Calculated properties

| crystal | symmetry | case | theory | remark | substitution energy [eV] |
|---|---|---|---|---|---|
| TiNb2MoSi8 | C222 | Ga substituting for Si (next to 1 Mo, 3 Nb, 9 Si and 1 Ti), 1 in 16 | DFT-PBEsol | - | 0.35 |
| ZrTiTe₄ (zirconium titanium telluride) | P2/m | Al substitutional on Ti, 1 in every 4 substituted | PBE+D3(BJ) | - | 1.71 |
| 1T-HfSe₂ | P3̄m1 | Bi substitutional on Se, 1 in every 18 substituted | r2SCAN+D3(BJ) | doubtful | 3.14 |
| Li2CdPb | Fm-3m | Al substituting for Cd, 1 in 8 | DFT-PBE | - | 0.44 |
| cubic Laves phase NaAu₂ | - | As substitutional on Na, 1 in every 8 substituted | DFT-PBE | doubtful | 1.93 |
| intermetallic Ta₆NiZn | Pm3̄ | Cd substitutional on Zn, 1 in every 4 substituted | optB88-vdW | doubtful: it includes the strain energy of another functional's geometry | 1.02 |
| HfTe₂ (hafnium telluride) | P3̄m1 | vanadium substitutional on Hf, 1 in every 9 substituted | DFT-PBE | doubtful: it includes the strain energy of another functional's geometry | 1.69 |
| NbSiAs | P4/nmm | vanadium substitutional on Nb, 1 in every 8 substituted | DFT (r2SCAN) | - | 0.75 |
| beta-Ag₂Se | - | Te substitutional on Se, 1 in every 8 substituted | DFT-PBEsol | - | 0.14 |
| GeSnSTe | R3m | N substitutional on S, 1 in every 7 substituted | MACE-MPA-0 (machine-learned potential) | - | 2.43 |
| Zr3Co2Ni2Si5 | Pmm2 | Ru substituting for Co (next to 6 Si and 2 Zr), 1 in 4 | RPBE | doubtful: it includes the strain energy of another functional's geometry | -0.14 |
| GaIn₃P₂As₂ | P4̄m2 | Si substitutional on Ga, 1 in every 4 substituted | rev-vdW-DF2 | doubtful: it includes the strain energy of another functional's geometry | 1.13 |
| Hf₂Zr₂N₃ (hafnium zirconium nitride) | R3m | Nb substitutional on Hf (6-fold site), 1 in every 8 substituted | DFT-PBE | - | 1.40 |
| Ta₂Nb₄C₃ (tantalum niobium carbide) | Cm | Sn substitutional on Ta (site 2 of 2), 1 in every 6 substituted | PET-OMat-S (machine-learned potential) | - | 2.93 |
| hexagonal diamond (C) | - | N substitutional, 1 in every 48 substituted | DFT (r2SCAN) | doubtful: it includes the strain energy of another functional's geometry | 5.01 |
| In₂BrI | Amm2 | Se substitutional on Br, 1 in every 6 substituted | DFT-PBE | doubtful | 1.38 |
| Ge₃N₄ | I4̄3d | Si substitutional on N, 1 in every 16 substituted | DFT (r2SCAN) | doubtful: it includes the strain energy of another functional's geometry | 3.65 |
| SnSSe | P6₃mc | As substitutional on Se, ε_biaxial = +0.75%, strain plane (0001) in the ordered-cell basis, doping level 1/8 | r2SCAN+D3(BJ) | doubtful: it includes the strain energy of another functional's geometry | 1.89 |
| intermetallic Mg₂Ag | I4/mmm | Cd substitutional on Mg, 1 in every 18 substituted | TPSS | doubtful: it includes the strain energy of another functional's geometry | -0.02 |
| Cs₂PtC₂ (cesium platinum carbide) | P3̄m1 | Cu substitutional on Pt, 1 in every 6 substituted | SevenNet-0 (machine-learned potential) | - | 0.83 |
| WMoSSe3 | P3m1 | P substituting for Se (site 2 of 3), 1 in 12 | PBE+D3(BJ) | - | 1.09 |
| chalcopyrite GaCuSe₂ | - | Zn substitutional on Ga, 1 in every 8 substituted | DFT (LDA) | - | 0.21 |
| Sn₂Ge₃ (tin germanide) | Cm | In substitutional on Ge (site 6 of 6), 1 in every 18 substituted | DFT (r2SCAN) | doubtful: it includes the strain energy of another functional's geometry | 0.38 |
| SnGeBi4Te8 | P-1 | Br substituting for Te (site 2 of 4), 1 in 16 | rVV10 | - | -0.49 |